According to r²SCAN+rVV10, Na2WSe4 (No. 62) has an enthalpy of formation of -0.77 eV atom⁻¹.